DFT results

In-Ga-Zn oxide (amorphous, 4:1:1 metal atomic ratio), O atom (bonded to 2 In and 1 Ga at 1.81 to 2.15 Å), defect-free, quenched sample 2
functional: LAK on r2SCAN geometries
remark: such values missed their lab check; a learned potential made the glass
electric quadrupole coupling constant C_Q of the O-17 nucleus: 5.51 MHz

amorphous InGaZnO4 of low density (5.24 g/cm³), O atom (bonded to 1 In and 2 Ga at 1.82 to 2.05 Å), defect-free, quenched sample 5
functional: r2SCAN with semicore states
remark: such values missed their lab check; a learned potential made the glass
electric quadrupole coupling constant C_Q of the O-17 nucleus: 5.06 MHz